Computed values

Si2CGe [P3m1], Ga replacing Si (GaSi) (next to 1 Ge and 3 Si), 5.56% Ga doping | PBE+D3 | density of states N(E) averaged over approximately E_F ± 0.4 eV: 0.148 states/eV per atom
GaAlAsBi [R3m] | LDA | density of states N(E) averaged over approximately E_F ± 0.4 eV: 0.099 states/eV per atom
Hf2SSe2Te [P3m1], I substituting for S, 1 in 4 | vdW-DF-cx (remark: doubtful) | density of states N(E) averaged over approximately E_F ± 0.4 eV: 0.243 states/eV per atom
B1 hafnium monocarbide | r²SCAN (remark: doubtful) | density of states N(E) averaged over approximately E_F ± 0.4 eV: 0.119 states/eV per atom
1T-palladium ditelluride, neutral interstitial O (O_i), periodic cell with 27 atoms | LAK | density of states N(E) averaged over approximately E_F ± 0.4 eV: 0.402 states/eV per atom
TiSi2 [C2/c], Al substituting for Si (12-fold site), 1 in 20 | PBE | density of states N(E) averaged over approximately E_F ± 0.4 eV: 0.270 states/eV per atom
NaLiSc2Te4 [P4/mmm], Br replacing Te (BrTe) (next to 2 Na and 4 Sc), 12.5% Br doping | PBE | density of states N(E) averaged over approximately E_F ± 0.4 eV: 0.208 states/eV per atom
AuIn4 [I4/mmm], neutral vacant In site (VIn) (12-fold site), periodic cell with 25 atoms | r²SCAN | density of states N(E) averaged over approximately E_F ± 0.4 eV: 0.403 states/eV per atom
HfZrN2 [P-3m1] | WC | density of states N(E) averaged over approximately E_F ± 0.4 eV: 0.263 states/eV per atom
β-molybdenum digermanide | AM05 | density of states N(E) averaged over approximately E_F ± 0.4 eV: 0.274 states/eV per atom
In3GaAl4 [Pm] | PBEsol | density of states N(E) averaged over approximately E_F ± 0.4 eV: 0.404 states/eV per atom
A15 Nb3Pb | LAK (remark: doubtful) | density of states N(E) averaged over approximately E_F ± 0.4 eV: 0.955 states/eV per atom
epsilon-Hf3N2, Nb replacing Hf (NbHf) (3-fold site), site fraction 1/21 | PBE | density of states N(E) averaged over approximately E_F ± 0.4 eV: 0.353 states/eV per atom
HfZr2TiSi8 [Cm], neutral vacant Si site (VSi) (site 7 of 8), periodic cell with 36 atoms | r²SCAN | density of states N(E) averaged over approximately E_F ± 0.4 eV: 0.234 states/eV per atom
tantalum mononitride [P-6m2], with -2.4% equibiaxial strain applied parallel to (0001) | r2SCAN+SOC | density of states N(E) averaged over approximately E_F ± 0.4 eV: 0.029 states/eV per atom
Nb2Se3Te [P3m1], neutral Te antisite on the Se site (TeSe) (site 2 of 3), biaxial ε_∥ = +1% on (0001), 24 atoms/cell | r2SCAN+rVV10 | density of states N(E) averaged over approximately E_F ± 0.4 eV: 0.626 states/eV per atom
TiWAl6 [Cmmm] | PBEsol | density of states N(E) averaged over approximately E_F ± 0.4 eV: 0.280 states/eV per atom
Fe2Mn [P-3m1] | BLYP (remark: not the ground state) | density of states N(E) averaged over approximately E_F ± 0.4 eV: 1.480 states/eV per atom | spin polarization near E_F: -6.21 % | maximum local spin moment: 0.840 μB
Ag5NiSn2 [Pmm2] | LDA | density of states N(E) averaged over approximately E_F ± 0.4 eV: 0.374 states/eV per atom
CoNi3GeSi3 [Pm], neutral Ge vacancy, 32-atom cell | r2SCAN+rVV10 | density of states N(E) averaged over approximately E_F ± 0.4 eV: 0.346 states/eV per atom
TaTi3Si3Ge [Pmm2], In substituting for Ge, 1 in 4 | r2SCAN+rVV10 | density of states N(E) averaged over approximately E_F ± 0.4 eV: 0.536 states/eV per atom
TaNbCN [P3m1], O replacing C (OC), site fraction 1/9 | PBEsol | density of states N(E) averaged over approximately E_F ± 0.4 eV: 0.432 states/eV per atom
YBCO (YBa2Cu3O7), Cl substituting for O (site 3 of 4), 7.14% Cl | r²SCAN (remark: doubtful) | density of states N(E) averaged over approximately E_F ± 0.4 eV: 0.229 states/eV per atom
NbCo3 [P63/mmc], W substituting for Nb, 1 in 6 | rVV10 (remark: doubtful: the average over energy may be far from the value at the Fermi level itself, and can even change the other way) | density of states N(E) averaged over approximately E_F ± 0.4 eV: 1.056 states/eV per atom